According to PBEsol, Ba2SrCaS4 [#65] (remark: without LO-TO splitting) has an ω_max(Γ) of 262 cm-1. According to HSE12s, TaNbV3 [#8] (under 9 GPa) has a calculated electronic band gap of 0.00 eV. According to HSE06, zinc-blende ZnO (under biaxial strain of +0.8% in the (110) plane) has a calculated direct band gap of 2.176 eV. Measurements on unstrained ZnO (zinc blende, F-43m) find a band gap of 3.27 eV. At the HSE06 level, HgZn3S3Se [#160] shows a calculated direct band gap of 2.086 eV. According to r2SCAN, BaAg2HfSe3S [#1] has a directionally averaged hole effective mass (harmonic mean) of 0.402 m_e, a Hill-averaged shear modulus GH of 11.06 GPa, a Young's modulus E in the Hill approximation of 29.81 GPa, a highest phonon frequency at q = 0 for the cell used in the calculation of 350.8 cm-1, a mixing energy relative to BaAg2HfSe4 and BaAg2HfS4 in the I222 structure of 1.652 meV atom⁻¹ and a Hill-averaged Poisson ratio of 0.348. At the r2SCAN+D3(BJ) level, YZr4O9 [#1] shows a DOS within ~0.4 eV of EF of 0.301 states/eV per atom. According to PBEsol, Ti3Zn2Ga [P4/mmm] (+1.5% biaxial strain in the (001) plane, other dimensions held) (remark: without LO-TO splitting) has an ω_max(Γ) of 250 cm-1. At the r2SCAN+rVV10 level, Sn2Zn2S2TeSe [#6] shows an average Zn-site bond length (3 nearest neighbors) of 2.575 Å. According to LDA, Hf4RuAlC2 [#187] has an average volume per atom of 15.2 Å³/atom. At the PBEsol level, Be2Sn2P3As [#5] (remark: without LO-TO splitting) shows an ω_max(Γ) of 587 cm-1. At the PBEsol level, CsLiTe [#187] (remark: without LO-TO splitting) shows an ω_max(Γ) of 319 cm-1. At the LC-ωPBE level, SiBiSe3 [#162] shows a calculated electronic band gap of 5.09 eV. According to PBEsol, AlB3N4 [#215] (under uniaxial strain of -3% in the [111] direction) has an elastic strain energy of 13.96 meV atom⁻¹ and a uniaxial normal stress (compression negative) of -21.32 GPa. According to rVV10, Pd2Te2I3Br [#6] has an E_f of -0.50 eV/atom. At the HSE06 level, Mg2CdZnO4 [#115] (under biaxial strain of +3% in the (001) plane) shows a calculated electronic band gap of 2.91 eV. At the PBEsol level, Ag2HgSnS4 [#121] shows an elastic constant C44 of 22.17 GPa, a highest phonon frequency at q = 0 for the cell used in the calculation of 326.4 cm-1, a Hill-averaged Poisson ratio of 0.386, a longitudinal sound velocity vl (polycrystalline) of 3.783 km s⁻¹, a polycrystalline transverse sound velocity of 1.633 km s⁻¹ and a θD from elastic constants of 190.6 K. At the rMS-RPBEl level, Cs2SeF2Br3Cl [#42] shows an average volume per atom of 39.2 Å³/atom. At the PBEsol level, Ba2Mg3In [#166] shows a lowest ω_opt(Γ) (< 0 if imaginary) of 78.59 cm-1. At the PBEsol on HSE06 bands + spin-orbit coupling level, AlBN2 [#156] shows a spherically averaged electron mobility μn (300 K) of 136.8 cm²/(V s), an ab-plane electron mobility μe at T = 300 K of 97.64 cm²/(V s) and an electron mobility (∥ c, 300 K) of 215.2 cm²/(V s). According to PBEsol, Cs3KSe2 [#115] has a θD from elastic constants of 113.8 K. At the PBEsol level, Zr3CoNi2Ga3 [P-62m] shows an E_f of -0.66 eV/atom. At the PBEsol level, Nb3VZn2C2 [#156] shows an elastic constant C33 of 245.5 GPa, an elastic constant C44 of 109.2 GPa, a Hill-averaged Poisson ratio of 0.259, a longitudinal sound velocity vl (polycrystalline) of 6.409 km s⁻¹, a polycrystalline transverse sound velocity of 3.656 km s⁻¹ and a θD from elastic constants of 506.4 K. According to r2SCAN, Pb4GeSe3Te2 [#160] has an average volume per atom of 30.0 Å³/atom. According to BEEF-vdW, Hf2Nb5 [#166] has a DOS within ~0.2 eV of EF of 1.553 states/eV per atom.